Computed values

Calculations on Al2SeS4 (I4/m, No. 87) with HSE06 yield a theoretical minimum direct band gap of 3.29 eV.